Calculated properties

Crystal  System  Functional  Remark  min. nonbonded d(H···O), H in adsorbate, O in surface [Å]  Largest change in nitrogen-hydrogen bond length on adsorption [Å]
NH2 on the (101) surface of α-cristobalite SiO2 carrying 4.9 Si–H groups per nm²  adsorbed without dissociation, 0.61/nm²  r²SCAN+rVV10  at best metastable, as a reacted form is lower in r2SCAN+rVV10  2.48  0.001